With r2SCAN+rVV10, we obtain for Rb2Zn3SiAs4 (C222) a net moment of 0.00 μB per atom.

With r2SCAN meta-GGA, we obtain for AgBi3O6 (P2/m) a net moment of 0.00 μB per atom.

Calculations on CuCdAlTe3 (Cm) with r2SCAN meta-GGA yield a net moment of 0.00 μB per atom.

Calculations on VTe5 (Cmcm) with r2SCAN+rVV10 yield a net moment of 0.00 μB per atom.

With vdW-DF3-opt2, we obtain for Ta2NbMoTe8 (Imm2) a net moment of 0.00 μB per atom.

Calculations on ordered BeTe0.6Se0.4 (C2) with r2SCAN+rVV10 yield a net moment of 0.00 μB per atom.

Calculations on BaIn4Se7 (Pmn21) with r2SCAN+rVV10 yield a net moment of 0.00 μB per atom.

With HSE06 hybrid DFT, we obtain for BeCdSn2P4 (I-4) a net moment of 0.00 μB per atom.

Calculations on MgSnN2 (Pna21) with r2SCAN meta-GGA yield a net moment of 0.00 μB per atom.

With HSE06 hybrid DFT, we obtain for BaGa2Ge2O8 (P2_1/c) a net moment of 0.00 μB per atom.

With r2SCAN meta-GGA, we obtain for CsLaSe2 (R-3m) a net moment of 0.00 μB per atom.

Calculations on Sc2InO (Cmcm) with r2SCAN meta-GGA yield a net moment of 0.00 μB per atom.

With r2SCAN meta-GGA, we obtain for Ca3Zn3Ga2 (Cmcm) a net moment of 0.00 μB per atom.

With r2SCAN meta-GGA, we obtain for MnCr2Se4 (C2/m) a net moment of 0.00 μB per atom.

With r2SCAN+rVV10, we obtain for N3SO2F (P2_12_12_1) a net moment of 0.00 μB per atom.

Calculations on CaCdW2O8 (I-4) with r2SCAN meta-GGA yield a net moment of 0.00 μB per atom.

With r2SCAN+rVV10, we obtain for Cu2SiS3 (Cmc2_1) a net moment of 0.00 μB per atom.

Calculations on PuTa2Ru3 (P4/mmm) with r2SCAN meta-GGA yield a net moment of 0.00 μB per atom.

Calculations on NaGd4S5 (R-3m) with r2SCAN meta-GGA yield a net moment of 0.00 μB per atom.

With r2SCAN+rVV10, we obtain for Lu2(CN2)3 (R32) a net moment of 0.00 μB per atom.

Calculations on ordered LiGa0.5Al0.5S2 (I-4) with HSE06 hybrid DFT yield a net moment of 0.00 μB per atom.

With r2SCAN meta-GGA, we obtain for CaAl2O4 (P63) a net moment of 0.00 μB per atom.

Calculations on CaNiSi2O6 (C2/c) with r2SCAN meta-GGA yield a net moment of 0.00 μB per atom.

Calculations on Ca2P2Se6 (P2_1/c) with r2SCAN+rVV10 yield a net moment of 0.00 μB per atom.

With HSE06 hybrid DFT, we obtain for Ag2CuAsSe4 (I-4) a net moment of 0.00 μB per atom.

Calculations on Ag4TeS5 (I4/m) with HSE06 hybrid DFT yield a net moment of 0.00 μB per atom.

With r2SCANh, we obtain for PbSb2O6-type SrSb2O6 (P-31m) a net moment of 0.00 μB per atom.

With r2SCAN meta-GGA, we obtain for Sc3MgCu4 (R-3m) a net moment of 0.00 μB per atom.

Calculations on CaCu2V2O8 (P-1) with r2SCAN+U (remark: the magnetic order is undecided) yield a net moment of 0.00 μB per atom.

Calculations on As10Se3 (R-3m) with r2SCAN+D4 yield a net moment of 0.00 μB per atom.

Calculations on Zr3Cd2O (P4_132) with r2SCAN+rVV10 (remark: the magnetic order is undecided) yield a net moment of 0.11 μB per atom.

Calculations on ordered In0.25Ga0.75N (Cm) with HSE06 hybrid DFT yield a net moment of 0.00 μB per atom.